First-principles data

crystal	symmetry	case	theory	remark	result
(110) rock-salt magnesium selenide surface	No. 225	7.8 Å slab	HSE06	-	electron affinity 3.54 eV
MoTiS2Se2	No. 156	As_S center (next to 3 Mo), 25% As-doped	GFN1-xTB (tight binding)	-	density of states within about 0.4 eV of the Fermi level 0.725 states/eV per atom
SbNbTe4	No. 10	Re_Nb center, 1/4 substitution	MACE-MPA-0 (machine-learned potential)	doubtful: it relaxed to a cell whose proportions differ from the given one's by over 8%	substitution energy 1.47 eV
(10-10) gallium selenide surface	No. 194	16.3 Å slab	WC	doubtful: it includes the strain energy of another functional's geometry	surface energy 0.39 J/m²